Calculated properties

zinc blende cadmium sulphide, Cu interstitial by HSE06 -> nearest-neighbour Cu–S distance, charge state +1 2.33 Å
rhombohedral molybdenum disulphide, Cu interstitial by DD-RSH-CAM -> nearest-neighbour Cu–S distance, charge state +1 2.13 Å, nearest-neighbour Cu–S distance, charge state 0 2.14 Å
1T-hafnium disulfide, Cu interstitial by r²SCAN+rVV10 -> nearest-neighbour Cu–S distance, charge state +1 2.25 Å